Computed values

SiO2(101) surface (α-cristobalite) bearing 4.9 OH/nm² as single silanols, reaction O-HfBr3* + NH3 → O-HfBr2(NH2)* + HBr (co-reactant's ligand exchange; following O-H* + HfBr4 → O-HfBr3* + HBr; the grafted Hf is bonded to one O and one OH of the surface), periodic surface cell, 1.63 nm² / r2SCAN+rVV10 (remark: not checked against measurements) / adsorption energy before reaction (negative if bound): -1.24 eV / reaction energy (from the separated reactants to the separated products): 0.93 eV / reaction energy (from the separated reactants to the separated products, at the best site found): 0.81 eV / reaction energy (from the separated reactants to the adsorbed products, before desorption): 0.39 eV / desorption energy of the gaseous product: 0.54 eV